## Li2MgPdO4 in P2/m
r²SCAN results
hole mass (at 18° from the normal to the ab plane): 1.2 m_e
hole mass (at 18° from a): 2.3 m_e
hole mass (along b): 9.5 m_e

## LiNiGeO4 in Imma
r2SCAN+U results
hole mass (along c): 1.3 m_e
hole mass (along b): 2.9 m_e
hole mass (along a): 3.1 m_e

## KCdScBr6 in P-31c, no. 163
r2SCAN+rVV10 results
hole mass (in the ab plane): 3.7 m_e
hole mass (along c): 13 m_e

## Ba2LaWO6 in C2/m, no. 12
r2SCAN+U results
hole mass (at 14° from c): 3.5 m_e
hole mass (along b): 3.6 m_e
hole mass (at 14° from the normal to the bc plane): 17 m_e

## CaSe in R3m, no. 160
r2SCAN+rVV10 results
hole mass (in the ab plane): 1.8 m_e
hole mass (along c): 0.25 m_e

## CoMnO3 in C2/m, no. 12
r2SCAN+U results
hole mass (along b): 2.5 m_e
hole mass (at 3° from c): 4.1 m_e
hole mass (at 3° from the normal to the bc plane): 12 m_e

## NaPb2AlF8 in P-1
r²SCAN results
hole mass (at 2° from [101]): 1.8 m_e
hole mass (at 3° from b): 3.7 m_e
hole mass (at 18° from [10−1]): 27 m_e

## TlAsS2O8 in R-3, no. 148
r²SCAN results
hole mass (in the ab plane): 3.0 m_e
hole mass (along c): 1.4 m_e

## C10H11N3O2 in P-1, no. 2
r2SCAN+rVV10 results
hole mass (at 16° from c): 1.2 m_e
hole mass (at 20° from the normal to the bc plane): 3.3 m_e

## FrCuO2 in Cmcm, no. 63
r²SCAN results
hole mass (along c): 1.5 m_e
hole mass (along a): 4.1 m_e
hole mass (along b): 6.8 m_e

## CeAg2CuCl8 in P-1
r2SCAN+rVV10 results
hole mass (along [1−10]): 0.98 m_e
hole mass (at 7° from the normal to the ab plane): 7.0 m_e
hole mass (at 7° from [110]): 16 m_e

## ordered Cs2K0.5Na0.5Sb in P-6m2, no. 187
r2SCAN+rVV10 results
hole mass (in the ab plane): 2.7 m_e
hole mass (along c): 6.3 m_e

## Ra2Cu2O3 in C2/m, no. 12
r²SCAN results
hole mass (at 8° from c): 3.9 m_e
hole mass (along b): 6.8 m_e
hole mass (at 8° from the normal to the bc plane): 16 m_e

## Na2Sc2TeS6 in C2/m
r²SCAN results
hole mass (along b): 0.77 m_e
hole mass (at 5° from a): 0.99 m_e
hole mass (at 5° from the normal to the ab plane): 7.4 m_e

## Sn2GeS4 in P21/c
r2SCAN+rVV10 results
hole mass (at 12° from a): 1.1 m_e
hole mass (at 12° from the normal to the ab plane): 1.5 m_e
hole mass (along b): 2.7 m_e

## CsNaZnS2 in C2/c, no. 15
r2SCAN+rVV10 results
hole mass (at 9° from the normal to the bc plane): 0.82 m_e
hole mass (along b): 2.5 m_e
hole mass (at 9° from c): 2.8 m_e